Computed values

optB88-vdW//rev-vdW-DF2 run on dissociation of adsorbed CH3C(CH2)CH3 into adsorbed CH3C(CH)CH3 and H on Mo(110) (remark: not checked against measurements) finished: reaction energy with each species adsorbed separately = -0.37 eV
rev-vdW-DF2 run on the reaction CH3Cl* → CH3* + Cl* on Ru(0001) (remark: not checked against measurements) finished: reaction energy with each species adsorbed separately = -1.96 eV